DFT results

r²SCAN+rVV10 gives Na$_3$PO$_4$ (sodium orthophosphate) in I$\bar{4}$2m a lowest zone-centre optical mode frequency of 127 cm⁻¹ and an ω$_{max}$(Γ) with LO–TO splitting of 1084 cm⁻¹.

r²SCAN+rVV10 predicts that Cs2TeI6 in Fm-3m has a lowest zone-centre optical mode frequency of 16 cm⁻¹, an ω$_{max}$(Γ) with LO–TO splitting of 179 cm⁻¹ and a mean wavenumber of the polar vibrational modes of 52 cm⁻¹.

r²SCAN+rVV10 gives NaAlB$_2$O$_5$ in P1 a lowest zone-centre optical mode frequency of 81 cm⁻¹ and an ω$_{max}$(Γ) with LO–TO splitting of 1536 cm⁻¹.

r²SCAN+D4 predicts that LiCd$_2$BrCl$_4$ in P$\bar{3}$m1 has a lowest zone-centre optical mode frequency of 12 cm⁻¹, an ω$_{max}$(Γ) with LO–TO splitting of 435 cm⁻¹ and a lowest principal value of static ε$_r$ of 4.40.